cubic Zr3Zn3N in Fd-3m by r²SCAN → net magnetic moment μ 0.0 μB/atom
GeW2O6 in P21/c by r²SCAN+U → net magnetic moment μ 0.0 μB/atom
tetragonal SmNi2Si2 in I4/mmm by GGA-PBEsol (remark: 4f moments left out) → net magnetic moment μ 0.0 μB/atom
hexagonal TlYS2 in P6_3/mmc by r²SCAN → net magnetic moment μ 0.0 μB/atom